1. Ni2GeF8 (space group C2/m): r2SCAN+U energy separation to the next valence band of the same spin 0.01 eV
2. SrCuIrO6 (space group C2, No. 5): r2SCAN energy separation to the next valence band of the same spin 0.05 eV
3. MnFe2(PO4)3 (space group Pm, No. 6): r2SCAN+U energy separation to the next valence band of the same spin 0.12 eV
4. CuMg2TeO6 (space group P1, No. 1): r2SCAN energy separation to the next valence band of the same spin 0.37 eV
5. GdScO3 (space group Pnma, No. 62): r2SCAN energy separation to the next valence band of the same spin 0.00 eV
6. Cs2SbCl4F2 (space group P-1, No. 2): r2SCAN+rVV10 energy separation to the next valence band of the same spin 1.97 eV
7. La3Mg2RuO9 (space group P21/c, No. 14): r2SCAN energy separation to the next valence band of the same spin 0.00 eV
8. GdY2SbO7 (space group Cmcm): r2SCAN energy separation to the next valence band of the same spin 0.13 eV
9. Mg14FeAlO16 (space group Pmmm, No. 47): r2SCAN+U energy separation to the next valence band of the same spin 0.17 eV
10. TlFeVSe3 (space group P21/m, No. 11): r2SCAN energy separation to the next valence band of the same spin 0.02 eV
11. Cd4CrPaO8 (space group R3m, No. 160): r2SCAN+U energy separation to the next valence band of the same spin 0.00 eV
12. LaAmI4 (space group C2/c, No. 15): r2SCAN+rVV10 energy separation to the next valence band of the same spin 0.00 eV